Calculated properties

Ba2Sr2AsSbBr2 [P2/m] by HSE06 → ΔH_f -1.7 eV/atom
Rb3AuSeS [R3c] by r2SCAN → ΔH_f -1.1 eV/atom
Tl₂HfZrS₄Cl₂ [Pm] by BEEF-vdW → ΔH_f -1.4 eV/atom
TiAg₂ [Cmcm] by OFR2 (remark: not the ground state; doubtful: it includes the strain energy of another functional's geometry) → ΔH_f 0.0 eV/atom
Ta₂NbV₃C₃ [P3m1] by PET-OMat-S (machine-learned potential) → ΔH_f -0.5 eV/atom
NaAlTe₂ [I-42d] by r2SCAN → ΔH_f -0.8 eV/atom
Hf₃ScTa₄Ga₄ [I4mm] by optB88-vdW (remark: doubtful: it includes the strain energy of another functional's geometry) → ΔH_f -0.3 eV/atom
Mo₃Pt [P2/m] by HSE06 → ΔH_f 0.0 eV/atom
In₂GaAl₂As₅ [I-4m2] by optB88-vdW (remark: doubtful: it includes the strain energy of another functional's geometry) → ΔH_f -0.4 eV/atom
Ir₅GaAl₄ [P4/mmm] by PBEsol → ΔH_f -0.8 eV/atom
BeAg₂GeO₄ [I-4] by LDA (remark: doubtful: it includes the strain energy of another functional's geometry) → ΔH_f -1.5 eV/atom
Sr2IrCd [Cm] by HSE06 → ΔH_f -0.1 eV/atom